compound	symmetry	case	method	remark	result
HZO (HfZrO4)	Pc, no. 7	vacancy–tungsten defect pair (V_Hf–W_Hf), an ordered alloy	r2SCAN	W_Hf–v_Hf(-5) may not be converged; some electrons of W_Hf–v_Hf(-7) may be the host's own; W_Hf–v_Hf(-7) may not be converged; W_Hf–v_Hf can rearrange into a lower defect; a level of W_Hf–v_Hf may be missing	(5-/7-) CTL above the VBM 4.45 eV
Ac3Al2RhO9	P-3m1	neutral Ac vacancy, site 2d at 1/3 2/3 0.84, Ac-rich	r2SCAN	-	energy of formation with atoms fixed at their unrelaxed positions 11.64 eV
HgGa4As4Se	R3m	Mg on Ga's site, site 3a at 0 0 0.19, in the growth that favours it most	r²SCAN+rVV10 with HSE06 band edges	-	defect formation energy of the 0 charge state for E_F at the valence band edge 1.92 eV; defect formation energy of the -1 charge state for E_F at the valence band edge 1.94 eV
HgCd2SeS2	Cmc21	(110) surface, ending in HgCdSeS over Cd2S2	r²SCAN+rVV10	-	calculated surface bandgap E_g 0.81 eV